Computed values

With r2SCAN, we obtain for CuSnP2 [I-42d] a spectral extent of optical hyperbolicity of 0.00 eV and an absorptive part ε$_{2}$ of the interband dielectric function averaged from 800 to 2500 nm of 13. Calculations on Rh$_{5}$Ir [Cmmm, orthorhombic] with r2SCAN yield a spectral extent of optical hyperbolicity of 0.00 eV and an absorptive part ε$_{2}$ of the interband dielectric function averaged from 800 to 2500 nm of 65. With r2SCAN, we obtain for ScZr$_{3}$Rh$_{4}$ [Pmmm, orthorhombic] a spectral extent of optical hyperbolicity of 0.00 eV and an absorptive part ε$_{2}$ of the interband dielectric function averaged from 800 to 2500 nm of 24. Calculations on CaAu$_{2}$Ga [P6$_{3}$/mmc, hexagonal] with r2SCAN yield a spectral extent of optical hyperbolicity of 0.00 eV and an absorptive part ε$_{2}$ of the interband dielectric function averaged from 800 to 2500 nm of 43. Calculations on LaCu$_{4}$Ga [Cmmm, orthorhombic] with r2SCAN yield a spectral extent of optical hyperbolicity of 0.00 eV and an absorptive part ε$_{2}$ of the interband dielectric function averaged from 800 to 2500 nm of 46. With r2SCAN, we obtain for BaNiCuSi [P$\bar{6}$m2, hexagonal] a spectral extent of optical hyperbolicity of 0.09 eV and an absorptive part ε$_{2}$ of the interband dielectric function averaged from 800 to 2500 nm of 19. Calculations on ZrVCo [Imma] with r2SCAN yield a spectral extent of optical hyperbolicity of 0.00 eV and an absorptive part ε$_{2}$ of the interband dielectric function averaged from 800 to 2500 nm of 48. Calculations on Mg$_{4}$In$_{5}$Sn [P4/mmm, tetragonal] with r2SCAN yield a spectral extent of optical hyperbolicity of 0.00 eV and an absorptive part ε$_{2}$ of the interband dielectric function averaged from 800 to 2500 nm of 65. With r2SCAN, we obtain for Pd$_{7}$SnP$_{2}$ [I4/mmm, tetragonal] a spectral extent of optical hyperbolicity of 0.00 eV and an absorptive part ε$_{2}$ of the interband dielectric function averaged from 800 to 2500 nm of 34. Calculations on BaPt5Sn3 [Cmcm] with r2SCAN yield a spectral extent of optical hyperbolicity of 0.00 eV and an absorptive part ε$_{2}$ of the interband dielectric function averaged from 800 to 2500 nm of 39. With r²SCAN+rVV10, we obtain for Y$_{4}$AgTeSe$_{2}$ [P2/m, monoclinic] a spectral extent of optical hyperbolicity of 0.00 eV and an absorptive part ε$_{2}$ of the interband dielectric function averaged from 800 to 2500 nm of 24. Calculations on ScZnGaGe [Pmmm, orthorhombic] with r2SCAN yield a spectral extent of optical hyperbolicity of 0.00 eV and an absorptive part ε$_{2}$ of the interband dielectric function averaged from 800 to 2500 nm of 33. With r2SCAN, we obtain for Sc$_{6}$TeSe$_{3}$S$_{2}$ [C2/m, monoclinic] a spectral extent of optical hyperbolicity of 0.00 eV and an absorptive part ε$_{2}$ of the interband dielectric function averaged from 800 to 2500 nm of 27. Calculations on Ba$_{2}$Ag$_{3}$Ga$_{4}$Sn [P$\bar{4}$m2, tetragonal] with r2SCAN yield a spectral extent of optical hyperbolicity of 0.00 eV and an absorptive part ε$_{2}$ of the interband dielectric function averaged from 800 to 2500 nm of 39. With r2SCAN, we obtain for Mg5Pd6Sb [Cmmm] a spectral extent of optical hyperbolicity of 0.00 eV and an absorptive part ε$_{2}$ of the interband dielectric function averaged from 800 to 2500 nm of 32. With r2SCAN, we obtain for ScCo$_{2}$Ni$_{4}$ [I4/mmm, tetragonal] a spectral extent of optical hyperbolicity of 0.00 eV and an absorptive part ε$_{2}$ of the interband dielectric function averaged from 800 to 2500 nm of 54. With r2SCAN, we obtain for CaMgZn$_{2}$Al [I$\bar{4}$m2, tetragonal] a spectral extent of optical hyperbolicity of 0.00 eV and an absorptive part ε$_{2}$ of the interband dielectric function averaged from 800 to 2500 nm of 20. Calculations on Y$_{2}$NiRh$_{4}$B$_{4}$ [Fmmm, orthorhombic] with r2SCAN yield a spectral extent of optical hyperbolicity of 0.00 eV and an absorptive part ε$_{2}$ of the interband dielectric function averaged from 800 to 2500 nm of 27. With r2SCAN, we obtain for LaYSc$_{2}$ [Cmmm, orthorhombic] a spectral extent of optical hyperbolicity of 0.00 eV and an absorptive part ε$_{2}$ of the interband dielectric function averaged from 800 to 2500 nm of 44. Calculations on Ag$_{2}$ScZr$_{2}$S$_{6}$ [P$\bar{3}$1m, trigonal] with r2SCAN yield a spectral extent of optical hyperbolicity of 0.25 eV and an absorptive part ε$_{2}$ of the interband dielectric function averaged from 800 to 2500 nm of 0.83. Calculations on SrAlSn$_{3}$ [C2/m, monoclinic] with r2SCAN yield a spectral extent of optical hyperbolicity of 0.00 eV and an absorptive part ε$_{2}$ of the interband dielectric function averaged from 800 to 2500 nm of 48. With r2SCAN, we obtain for Sr$_{3}$Pd$_{6}$PtB$_{2}$ [R$\bar{3}$m, rhombohedral] a spectral extent of optical hyperbolicity of 0.00 eV and an absorptive part ε$_{2}$ of the interband dielectric function averaged from 800 to 2500 nm of 37. With r2SCAN, we obtain for Ca$_{2}$Rh$_{5}$ZnAs$_{2}$ [P4/mbm, tetragonal] a spectral extent of optical hyperbolicity of 0.00 eV and an absorptive part ε$_{2}$ of the interband dielectric function averaged from 800 to 2500 nm of 36. With r2SCAN, we obtain for Ca$_{2}$Mg$_{3}$Au$_{2}$ [C2/m, monoclinic] a spectral extent of optical hyperbolicity of 0.00 eV and an absorptive part ε$_{2}$ of the interband dielectric function averaged from 800 to 2500 nm of 45. Calculations on LaPdGa$_{4}$ [Cmcm, orthorhombic] with r2SCAN yield a spectral extent of optical hyperbolicity of 0.00 eV and an absorptive part ε$_{2}$ of the interband dielectric function averaged from 800 to 2500 nm of 53. Calculations on Ba$_{2}$Au$_{4}$Ge$_{5}$ [Fmmm, orthorhombic] with r2SCAN yield a spectral extent of optical hyperbolicity of 0.00 eV and an absorptive part ε$_{2}$ of the interband dielectric function averaged from 800 to 2500 nm of 45. Calculations on BaSr$_{2}$Ag$_{2}$ [P2$_{1}$/m, monoclinic] with r2SCAN yield a spectral extent of optical hyperbolicity of 0.00 eV and an absorptive part ε$_{2}$ of the interband dielectric function averaged from 800 to 2500 nm of 28. With r2SCAN, we obtain for Mg$_{4}$Rh$_{2}$In$_{3}$ [C2/m, monoclinic] a spectral extent of optical hyperbolicity of 0.00 eV and an absorptive part ε$_{2}$ of the interband dielectric function averaged from 800 to 2500 nm of 32. With r2SCAN, we obtain for Rh$_{3}$PdGe$_{2}$ [Pmc2$_{1}$, orthorhombic] a spectral extent of optical hyperbolicity of 0.00 eV and an absorptive part ε$_{2}$ of the interband dielectric function averaged from 800 to 2500 nm of 46. Calculations on HfTi$_{4}$Al [Cmmm, orthorhombic] with r2SCAN yield a spectral extent of optical hyperbolicity of 0.00 eV and an absorptive part ε$_{2}$ of the interband dielectric function averaged from 800 to 2500 nm of 49. Calculations on Y$_{4}$Pt$_{3}$Ag [R$\bar{3}$m, rhombohedral] with r2SCAN yield a spectral extent of optical hyperbolicity of 0.00 eV and an absorptive part ε$_{2}$ of the interband dielectric function averaged from 800 to 2500 nm of 20. Calculations on Ca$_{5}$Cu$_{2}$Cd [I4/mcm, tetragonal] with r2SCAN yield a spectral extent of optical hyperbolicity of 0.00 eV and an absorptive part ε$_{2}$ of the interband dielectric function averaged from 800 to 2500 nm of 35.